Calculated properties

According to LAK on r2SCAN geometries, GaAs (F-43m) with Mn on 3.12% of the Ga sites (6.9×10²⁰ cm⁻³) (periodic array of neutral dopants, at the undoped r2SCAN lattice, site symmetry -43m, no spin-orbit coupling) (remark: the same calculation in HSE06 missed its lab check) has a computed host band gap change from the same number of free holes alone (jellium countercharge, no dopant atoms) of 0.000 eV, an absorption-edge upshift ΔE (undoped host + jellium, same hole concentration p) of 0.414 eV, an optical mass of the pristine host at the same hole density with compensating jellium of 0.427 m_e and a ħω_p (unscreened, undoped host with jellium background, equal hole density) of 1.49 eV.
At the LAK on r2SCAN geometries level, crystalline SiGe (F-43m) containing 6.25 Zn_Ge impurities per hundred Ge sites (1.5×10²¹ cm⁻³) (ordered alloy, periodically repeated neutral dopants, lattice constants fixed at the undoped r2SCAN values, no SOC) (remark: the same calculation in HSE06 missed its lab check) shows a computed host band gap change from the same number of free holes alone (jellium countercharge, no dopant atoms) of 0.059 eV, an optical mass of the pristine host at the same hole density with compensating jellium of 0.410 m_e and a ħω_p (unscreened, undoped host with jellium background, equal hole density) of 3.14 eV.
According to DFT (r2SCAN), GaN:Cl (P6₃mc) with [Cl] = 6.1×10²⁰ cm⁻³ (1.39% of N sites) (periodic charge-neutral doping, pristine r2SCAN lattice constants, SOC not included) (remark: the same calculation in HSE06 missed its lab check) has a computed energy gap change of the dopant-free host with an equal number of excess electrons in a homogeneous neutralizing background of -0.023 eV, an upward shift of the absorption onset energy (pristine host, same electron density, uniform neutralising background) of 1.509 eV, a conductivity effective mass of the undoped host with an equal electron concentration in jellium of 0.462 m_e and an intraband plasma frequency of the pure host at equal electron doping with a homogeneous neutralizing background of 1.91 eV.
According to TASK on r2SCAN geometries, P-4m2 InAlP2 with 6.8×10²⁰ Cd atoms/cm³ occupying 6.25% of the In positions (ordered alloy, periodically repeated neutral dopants, lattice constants fixed at the undoped r2SCAN values, no SOC) (remark: the same calculation in HSE06 missed its lab check; the band edge that is followed isn't the host's outermost in this method) has a computed host band gap change from the same number of free holes alone (jellium countercharge, no dopant atoms) of 0.032 eV.